| compound | symmetry | case | theory | remark | result |
|---|---|---|---|---|---|
| YbBr2 | Pnnm | (001) facet, slab thickness = 10.6 Å | r2SCAN+D4 | 4f levels left out | computed direct gap Eg,dir 4.885 eV |
| Fe3Co2Ni7 | Amm2 | - | HSE03 | - | density of states N(E) averaged over approximately EF ± 0.4 eV 0.239 states/eV per atom; spin polarization near the Fermi level -16.79 %; maximum site-projected spin moment 3.382 Bohr magnetons |
| Zr3S4Te2 | P3m1 | neutral vacant Zr site (site 2 of 3), pure-element reservoirs, 36-atom supercell | SevenNet-l3i5 (machine-learned potential) | doubtful: it includes the strain energy of another functional's geometry | defect formation energy 4.40 eV |
| Nb5WC2N4 | P3m1 | P dopant on a N site (site 4 of 4), 1 of 16 replaced | r2SCAN+SOC | - | density of states N(E) averaged over approximately EF ± 0.4 eV 0.293 states/eV per atom |
| Bi2O2BrI | P4mm | - | rVV10 | - | lowest zone-centre optic mode frequency (negative when imaginary) 50.12 cm^-1 |
| SrPdTe | I41md | (110) facet, slab thickness = 14.1 Å | HSE06 | - | surface formation energy 0.50 J m⁻² |
| Pt3Cu | R-3m | - | AM05 | - | density of states N(E) averaged over approximately EF ± 0.2 eV 1.235 states/eV per atom; ⟨vF⟩ 3.955 10⁵ m/s |
| MgNbPd6 | P4/mmm | neutral vacant Pd site (next to 4 Mg and 8 Pd), supercell of 32 atoms | HISS | - | density of states N(E) averaged over approximately EF ± 0.4 eV 0.184 states/eV per atom |
| Ba2AuP | Fm-3m | (110) facet, slab thickness = 8.3 Å | LDA | - | computed band-gap energy 0.20 eV |
| Sb2Ga2STe5 | Cm | - | optB88-vdW | - | computed band-gap energy 0.00 eV |
| Zr2PdGe2 | C2/m | Si dopant on a Ge site (next to 1 Ge, 3 Pd and 5 Zr), 1 of 12 replaced | SevenNet-l3i5 (machine-learned potential) | - | substitution energy E_sub -0.41 eV |
| RbNa2Au3Sb2 | R-3m | - | SOGGA11 | - | bulk elastic modulus 23 GPa |
| NaLi3H12Si8O24 | P1 | - | PBEsol | doubtful: the cell isn't fully relaxed | atomic volume 10.2 Å^3/atom |
| V3B2 | P4/mbm | F dopant on a B site, 1 of 12 replaced | LDA | doubtful: it includes the strain energy of another functional's geometry | substitution energy E_sub 0.79 eV |
| BaCa2Mg | C2/m | La dopant on a Ba site, 1 of 8 replaced | r²SCAN | - | density of states N(E) averaged over approximately EF ± 0.4 eV 1.043 states/eV per atom |
| Ag4Br3I | I-42m | neutral Br vacancy (site 2 of 2), 32-atom cell | r²SCAN | - | average outward relaxation of the first-neighbor shell around the defect -0.938 angstrom; maximum host-atom displacement Δr_max 0.939 angstrom |
| K2SrSnCl6 | R3 | neutral Li interstitial, 30-atom cell, from the pure elements | LDA | doubtful: it includes the strain energy of another functional's geometry | defect formation energy -0.17 eV |
| UWO4F4 | - | atomically thin sheet | SOGGA | - | workfunction 7.90 eV |
| TaOI2 | C2/m | sheet, 1 layer | HSE06+D3 | - | average electron effective mass 0.63 m₀ |
| GeSi15 | R3 | - | r2SCAN-L | doubtful | density of states N(E) averaged over approximately EF ± 0.4 eV 0.103 states/eV per atom |
| Fe3Sn | - | (10-10)-oriented film, t ≈ 9 Å, outermost Sn atoms replaced with Ge | PBEsol | - | net spin moment 1.67 Bohr magnetons per atom |
| V2CoPd | P4/mmm | - | PBEsol | - | elastic tensor component C13 166.5 GPa; elastic tensor component C33 374.2 GPa; elastic tensor component C44 130.3 GPa; polycrystalline Poisson's ratio ν (Hill average) 0.321; polycrystalline longitudinal sound velocity 6.373 km/s; transverse sound velocity vt of the polycrystalline aggregate 3.273 km/s |
| CaMgPd2Si2 | P-3m1 | - | optB86b-vdW | - | density of states N(E) averaged over approximately EF ± 0.4 eV 0.413 states/eV per atom |
| Zn2SnSiAs4 | I-42m | - | HISS | - | computed band-gap energy 1.03 eV |